Simulation summary

Q: What does r2SCAN meta-GGA give for monoclinic Cs2Ba2STe2 (C2/m)?
A: The average Ba-site bond length (first coordination sphere) is 2.982 Å.

Task: estimate the r2SCAN meta-GGA result for monoclinic tribarium dinitride (C2/m).
Answer: average Ba-site bond length (first coordination sphere) 2.884 Å

Q: What does r2SCAN meta-GGA give for orthorhombic dibarium germanate (Ama2) (remark: doubtful: the result may have an error that comes from the set-up or the analysis)?
A: The average Ba-site bond length (first coordination sphere) is 2.660 Å.

Task: estimate the GGA-PBEsol result for monoclinic Ba2NiI (P2_1/m).
Answer: average Ba-site bond length (first coordination sphere) 3.262 Å

Task: estimate the HSE06 hybrid DFT result for monoclinic Ba4Zn2N2AsP (Pm).
Answer: average Ba-site bond length (first coordination sphere) 2.788 Å

Q: What does HSE06+D3 give for monoclinic Ba2SOCl2 (C2) (lattice fixed to that of Ca2SOCl2) (remark: doubtful: two programs disagree under rev-vdW-DF2)?
A: The average Ba-site bond length (first coordination sphere) is 2.479 Å.

Task: estimate the GGA-PBEsol result for Ba6As3P (Cm).
Answer: average Ba-site bond length (first coordination sphere) 3.607 Å